DFT results

C2SiGe3 (space group Cm) by DFT (r2SCAN) => ⟨d_NN⟩ (C site, 4-fold coordination) 1.904 Å